Computed values

At the ωB97M-V/SMD//B3LYP-D4 level, the aqueous hydrolysis of the Si-O bond of Si(NH2)3-OSiH3 (SiON cluster model) assisted by NH3 (3 added explicit waters, c(etchant) = 1 mol/L, along the associative path) (remark: this method missed its lab check; probably overstates the barrier, as another protonated group would leave first) shows a gas-phase electronic part of the Gibbs energy barrier at 25 °C of 14.7 kJ/mol, a continuum solvation part of the Gibbs energy barrier at 25 °C of 55.5 kJ/mol, a zero-point part of the Gibbs energy barrier at 25 °C of -3.1 kJ/mol, a thermal enthalpy part of the Gibbs energy barrier at 25 °C of -4.2 kJ/mol and an entropic (-TΔS) part of the Gibbs energy barrier at 25 °C of 10.6 kJ/mol.

According to ωB97M-V/SMD//B3LYP-D4, HF-induced splitting of Ge(SiH3)3-SiH3 (SiGe model cluster) at its Ge–Si bond with H3O⁺ as co-reactant under aqueous conditions (reactants plus 3 explicit H2O, preformed etchant complex conc. 1 M, direct non-adduct route) (remark: this method missed its lab check; a lower path may exist; ωB97M-V's barriers for Ge and SiGe are far above those from measured etch rates) has a gas-phase electronic part of the Gibbs energy barrier at 25 °C of 85.7 kJ/mol, a continuum solvation part of the Gibbs energy barrier at 25 °C of 62.3 kJ/mol, a zero-point part of the Gibbs energy barrier at 25 °C of -1.9 kJ/mol, a thermal enthalpy part of the Gibbs energy barrier at 25 °C of 3.3 kJ/mol and an entropic (-TΔS) part of the Gibbs energy barrier at 25 °C of 49.2 kJ/mol.